DFT results

At the HSE06-D3//r2SCAN+rVV10 level, acetic acid adsorbed on fluorinated bixbyite Y2O3(111), with 9.3 F per nm² (coverage 0.52 per nm², intact) (remark: not checked against measurements; one of several forms of this termination; at best metastable, as a reacted form is lower in r2SCAN+rVV10) shows an adsorbate binding energy E_b (more negative = stronger binding) of -1.18 eV.

At the RPBE//r2SCAN+rVV10 level, the reaction 1/2 Cl2(g) → Cl(surface) on initially bare RuAl(110), after adsorbing 16.0 Cl per nm² (1.00 nm² cell) (remark: r2SCAN+rVV10 missed its lab check; a rebuilt layer, which a real surface needn't reach; r2SCAN+rVV10's magnetism here may be an artefact) shows an incremental reaction energy, averaged from 12.0 per nm² up to this coverage of -1.29 eV.